Simulation summary

Within a mean-field microkinetic model on optB88-vdW//rev-vdW-DF2 (worse than guessing on published processes), thermal ALD of TiSi2 on Si-terminated C49-TiSi2(021) (axes a < c < b) from Ti(N(CH3)2)4, then SiH4 (doses: 10 Pa for 2 s then 100 Pa for 10 s, with 5 s purges) (remark: this model missed its lab check; the model has no sink for the precursor's carbon, so any that stays limits growth; no growth of TiSi2, with solid C favoured; that may be false, as this functional puts deposition too far uphill) is found to have a net areal density of Si atoms added per cycle at 100 °C of 0.00 atoms/nm² and a net areal density of Ti atoms added per cycle at 100 °C of 0.00 atoms/nm².